First-principles data

Mg4Te3S in Pmn21, (010) surface, ending in Mg2Te2 over MgS, from the bulk band edges / HSE06 hybrid DFT / electron affinity χ: 3.2 eV
Sr₄AlNbO₈ in P2₁/c, (001) facet, terminated by AlO over O, from the bulk band edges / HSE06 hybrid DFT / electron affinity χ: 1.0 eV
NiHfF₆ in Fm3̄m, (100) facet, terminated by half a layer of F over NiHfF₄, from the bulk band edges / HSE06 hybrid DFT / electron affinity χ: 3.3 eV
Sr₃BiAlO₆ in P2₁/c, (010) facet, terminated by O over SrBi, from the bulk band edges / r2SCAN meta-GGA / electron affinity χ: 0.9 eV
TaPtAl in F-43m, (100) surface, ending in Pt over TaAl, from the bulk band edges / r2SCAN meta-GGA / electron affinity χ: 4.5 eV
spinel CoRh₂S₄, (100) facet, terminated by Co over 2 S, from the bulk band edges / HSE06 hybrid DFT / electron affinity χ: 4.7 eV
VB2O4 in C2/c, (010) surface, ending in VO2 over 2 B, from the bulk band edges / HSE06 hybrid DFT / electron affinity χ: 0.4 eV
C₁₄H₁₂N₄PbS₂ in Pc, (100) facet, terminated by S (out of HS) over half a layer of C, N and Pb, from the bulk band edges / HSE06 hybrid DFT / electron affinity χ: 3.0 eV
Sr2ZnAsP in Cmc21, (130) surface, ending in Sr over Zn, from the bulk band edges / HSE06 hybrid DFT / electron affinity χ: 1.8 eV
h-YInO₃, (213̄0) facet, terminated by In₀.₅O (out of YInO₃) over half a layer of O, YIn₀.₅O (out of YInO), half a layer of O and YInO₃, from the bulk band edges / HSE06 hybrid DFT / electron affinity χ: 2.9 eV
CuAu-ordered In₀.₅Al₀.₅As, (100) facet, terminated by AlAs over InAs, from the bulk band edges / HSE06 hybrid DFT / electron affinity χ: 4.0 eV
SrMg₅P₄ in P3̄m1, (101̄0) facet, terminated by half a layer of SrMg over Mg₂P₂, from the bulk band edges / HSE06 hybrid DFT / electron affinity χ: 1.6 eV